First-principles data

- NbMoWSe6 (Cm): vdW-DF2 (remark: doubtful: it includes the strain energy of another functional's geometry) enthalpy of mixing ΔH$_{mix}$ from the Cm end members NbMo$_{2}$Se$_{6}$ and NbW$_{2}$Se$_{6}$ -1.647 meV/atom